DFT results

HSE06 (partly with r²SCAN force constants) + T-matrix and Boltzmann transport predicts that interstitial Li in beta-Ga2O3 in C2/m (charge +1, no free-carrier scattering, 1e20 defects/cm³) (remark: the same calculation in r2SCAN missed its lab check on dopants that give free carriers; the defect's scattering is probably a little low) has a mean phonon-defect scattering rate τ⁻¹ at a frequency of 1.5 THz of 1.3 ns⁻¹, a mean phonon-defect scattering rate τ⁻¹ at a frequency of 2 THz of 8.6 ns⁻¹, a mean phonon-defect scattering rate τ⁻¹ at a frequency of 3 THz of 58 ns⁻¹, a mean phonon-defect scattering rate τ⁻¹ at a frequency of 4 THz of 61 ns⁻¹ and a mean phonon-defect scattering rate τ⁻¹ at a frequency of 6 THz of 68 ns⁻¹. PBEsol (partly with r²SCAN force constants) + T-matrix and Boltzmann transport predicts that Hf incorporated on the Zn sublattice in O1 Zn1 (q = +2, defect density 1×10²⁰ cm⁻³, without phonon-carrier scattering) (remark: the same calculation in r2SCAN missed its lab check on dopants that give free carriers; the defect's scattering is probably a little low; the change in the bonds probably reaches beyond the atoms calculated; the longest shear waves are probably too slow) has a mean phonon-defect scattering rate τ⁻¹ at a frequency of 0.5 THz of 0.61 ns⁻¹ and a mean phonon-defect scattering rate τ⁻¹ at a frequency of 1 THz of 14 ns⁻¹. HSE06 (partly with r²SCAN force constants) + T-matrix and Boltzmann transport predicts that a Ce substitutional in cubic C in Fd-3m (charge q = 0, n_def = 1×10²⁰ cm⁻³) (remark: the same calculation in r2SCAN missed its lab check; from a small supercell, whose images affect the defect strongly) has a mean phonon-defect scattering rate τ⁻¹ at a frequency of 4 THz of 1700 ns⁻¹, a mean phonon-defect scattering rate τ⁻¹ at a frequency of 6 THz of 46 ns⁻¹, a mean phonon-defect scattering rate τ⁻¹ at a frequency of 8 THz of 39 ns⁻¹, a mean phonon-defect scattering rate τ⁻¹ at a frequency of 12 THz of 73 ns⁻¹, a mean phonon-defect scattering rate τ⁻¹ at a frequency of 16 THz of 150 ns⁻¹ and a mean phonon-defect scattering rate τ⁻¹ at a frequency of 24 THz of 150 ns⁻¹. HSE06 (partly with r²SCAN force constants) + T-matrix and Boltzmann transport predicts that P incorporated on the O sublattice in c-In2O3 (1E20 defects/cm3 of charge +1, P relaxes away from the ideal site, phonon scattering by carriers not included) (remark: the same calculation in r2SCAN missed its lab check on dopants that give free carriers; the defect's scattering is probably a little low) has a mean phonon-defect scattering rate τ⁻¹ at a frequency of 0.5 THz of 0.098 ns⁻¹, a mean phonon-defect scattering rate τ⁻¹ at a frequency of 1 THz of 1.7 ns⁻¹, a mean phonon-defect scattering rate τ⁻¹ at a frequency of 1.5 THz of 11 ns⁻¹, a mean phonon-defect scattering rate τ⁻¹ at a frequency of 2 THz of 48 ns⁻¹, a mean phonon-defect scattering rate τ⁻¹ at a frequency of 3 THz of 100 ns⁻¹ and a mean phonon-defect scattering rate τ⁻¹ at a frequency of 4 THz of 95 ns⁻¹. r²SCAN + T-matrix and Boltzmann transport gives Si incorporated on the Al sublattice in corundum (Al2O3) (q = -1, defect density 1×10²⁰ cm⁻³, without phonon-carrier scattering) (remark: this method missed its lab check on dopants that give free carriers; the defect's scattering is probably a little low) a mean phonon-defect scattering rate τ⁻¹ at a frequency of 2 THz of 1.4 ns⁻¹, a mean phonon-defect scattering rate τ⁻¹ at a frequency of 3 THz of 8.8 ns⁻¹, a mean phonon-defect scattering rate τ⁻¹ at a frequency of 4 THz of 46 ns⁻¹, a mean phonon-defect scattering rate τ⁻¹ at a frequency of 6 THz of 240 ns⁻¹, a mean phonon-defect scattering rate τ⁻¹ at a frequency of 8 THz of 190 ns⁻¹ and a mean phonon-defect scattering rate τ⁻¹ at a frequency of 12 THz of 190 ns⁻¹. HSE06 (partly with r²SCAN force constants) + T-matrix and Boltzmann transport predicts that a F interstitial in rhombohedral Ga1 In1 O4 Zn1 in R3m (ordered structure, -1 charge state, defect concentration 1×10²⁰ cm⁻³, electron-phonon scattering neglected) (remark: the same calculation in r2SCAN missed its lab check on dopants that give free carriers; the defect's scattering is probably a little low; the real, disordered material conducts heat much less well) has a mean phonon-defect scattering rate τ⁻¹ at a frequency of 0.5 THz of 0.025 ns⁻¹, a mean phonon-defect scattering rate τ⁻¹ at a frequency of 1 THz of 0.42 ns⁻¹, a mean phonon-defect scattering rate τ⁻¹ at a frequency of 1.5 THz of 2.5 ns⁻¹, a mean phonon-defect scattering rate τ⁻¹ at a frequency of 2 THz of 16 ns⁻¹, a mean phonon-defect scattering rate τ⁻¹ at a frequency of 3 THz of 52 ns⁻¹ and a mean phonon-defect scattering rate τ⁻¹ at a frequency of 4 THz of 57 ns⁻¹. PBEsol (partly with r²SCAN force constants) + T-matrix and Boltzmann transport gives Ge on C's site in 4H-SiC in P63mc (4H polytype, hexagonal (h) C site, charge +1, 1 unpaired electron, no free-carrier scattering, 1e20 defects/cm³) (remark: the same calculation in r2SCAN missed its lab check on dopants that give free carriers; the defect's scattering is probably a little low; leaves out scattering by the defect's spin or reorientation; rough, as its electronic state depends on the k-points; sensitive to a small gap between the defect's levels) a mean phonon-defect scattering rate τ⁻¹ at a frequency of 2 THz of 1.4 ns⁻¹, a mean phonon-defect scattering rate τ⁻¹ at a frequency of 3 THz of 12 ns⁻¹, a mean phonon-defect scattering rate τ⁻¹ at a frequency of 4 THz of 160 ns⁻¹, a mean phonon-defect scattering rate τ⁻¹ at a frequency of 6 THz of 150 ns⁻¹, a mean phonon-defect scattering rate τ⁻¹ at a frequency of 8 THz of 160 ns⁻¹ and a mean phonon-defect scattering rate τ⁻¹ at a frequency of 12 THz of 120 ns⁻¹. PBEsol (partly with r²SCAN force constants) + T-matrix and Boltzmann transport predicts that Ca incorporated on the In sublattice in In1 P1 (q = -1, defect density 1×10²⁰ cm⁻³, without phonon-carrier scattering) (remark: the same calculation in r2SCAN missed its lab check on dopants that give free carriers; the defect's scattering is probably a little low) has a mean phonon-defect scattering rate τ⁻¹ at a frequency of 0.5 THz of 0.25 ns⁻¹, a mean phonon-defect scattering rate τ⁻¹ at a frequency of 1 THz of 7.5 ns⁻¹, a mean phonon-defect scattering rate τ⁻¹ at a frequency of 1.5 THz of 83 ns⁻¹, a mean phonon-defect scattering rate τ⁻¹ at a frequency of 2 THz of 42 ns⁻¹ and a mean phonon-defect scattering rate τ⁻¹ at a frequency of 3 THz of 8.2 ns⁻¹.